Computed values

[r²SCAN+rVV10] monoclinic K2Sc2SnS6 (space group C2/m): b-axis hole effective mass = 0.64 m0, m_h* along a = 0.95 m0, m_h* (⊥ ab plane) = 31 m0
[r²SCAN+rVV10] monoclinic SbOSe (space group C2): m_h* (16° from c) = 0.43 m0, b-axis hole effective mass = 0.82 m0, m* of holes at 16° from the normal to (100) = 1.4 m0
[r²SCAN+rVV10] orthorhombic Cs2SnSb2 (space group Ibam): effective hole mass along the crystallographic c axis = 0.61 m0, b-axis hole effective mass = 1.1 m0, m_h* along a = 1.4 m0
[r²SCAN+U] CaFe(SO4)2 (space group C2/m): m_h* along a = 6.2 m0, b-axis hole effective mass = 18 m0
[DFT-r2SCAN] monoclinic Na2Pr4O2Cl9 (space group P21/m): effective hole mass along the crystallographic c axis = 2.8 m0, b-axis hole effective mass = 19 m0
[r²SCAN+rVV10] monoclinic K3ScNp2Te6 (space group C2/m): b-axis hole effective mass = 1.1 m0, hole effective mass at 9 degrees from the crystallographic a direction = 2.1 m0, valence-band hole effective mass at an angle of 9° to the reciprocal axis c* = 5.3 m0
[r²SCAN+rVV10] trigonal CdZrBr6 (space group P-31c): hole effective mass m_h* in the (001) plane = 3.0 m0, effective hole mass along the crystallographic c axis = 4.9 m0
[r²SCAN+U] tetragonal K2Na4Fe2O5 (space group P42/mnm): hole effective mass m_h* in the (001) plane = 10 m0, effective hole mass along the crystallographic c axis = 6.9 m0